Calculated properties

formula, symmetry, case, functional, calculated band-gap energy [eV]
monoclinic K2S2O5, "P2_1/m, #11", -, vdW-DF2, 3.5
AlNbO4, P21212, -, DFT-HSE06, 3.9
tetragonal Y2Zn2Al, "P4/mbm, #127", -, r²SCAN+rVV10, 0.0
tetragonal BaGaAl, "P4/nmm, #129", -, optB88-vdW, 0.0
La2Rh2Zn, -, "(001) film, about 12 Å thick (on the ordered crystal's own axes)", DFT-PBEsol, 0.0
SrPdGa, P-62m, -, DFT-PBEsol, 0.0
Ba2CaUO6, P21/c, "(010) surface, 12.2 Å film", DFT (LDA), 1.4
orthorhombic RbAuS2, "Cmcm, #63", "(100) surface, 8.5 Å thick layer", DFT-HSE06, 1.4
cubic Na2PdH6, "Fm-3m, #225", "(111) surface, 16.7 Å thick layer", r²SCAN+rVV10, 3.3
cubic MgHfZn2, "Fm-3m, #225", "(110) surface, 6.9 Å thick layer", SOGGA, 0.0
trigonal RhPCl2, "P3m1, #156", "2D form, 2 layers thick", HLE17, 1.1
trigonal LaIrSbO6, "P312, #149", -, DFT-PBEsol, 0.0